We ran r2SCAN on HSE06 geometries on Fe on Si's site in Si2N2O [Cmc21] (charge 0, spin 2, about C1 symmetry, nucleus: Si with 1 O at 1.62 Å and 3 N at 1.72 to 1.73 Å, 3.14 Å from the atom with the most spin) (remark: the isotropic part lacks core polarization) and found that its isotropic ²⁹Si hyperfine parameter A$_{iso}$ is -4.04 MHz and its ²⁹Si anisotropic HFCC A$_{aniso}$ (A∥ = A$_{iso}$ + 2A_aniso) is -0.65 MHz.

We ran r2SCAN on HSE06 geometries on interstitial hydrogen next to silicon-site boron in 4H-SiC (4H polytype, charge -1, spin 1/2, on the hexagonal site of Si, about C3v symmetry, nucleus: Si with 4 C at 1.88 to 1.91 Å, 3.09 Å from the atom with the most spin, mean of 6 alike) (remark: the isotropic part lacks core polarization) and found that its isotropic ²⁹Si hyperfine parameter A$_{iso}$ is -10.7 MHz and its ²⁹Si anisotropic HFCC A$_{aniso}$ (A∥ = A$_{iso}$ + 2A_aniso) is -1.82 MHz.